Ba$_{2}$Cu$_{2}$S$_{3}$ (110) [C2/m] by DFT (r2SCAN) → γ$_{surf}$ 0.44 J/m²
Hf [Im-3m], (111) surface by DFT (r2SCAN) (remark: perhaps lowered by a distortion) → γ$_{surf}$ 1.54 J/m²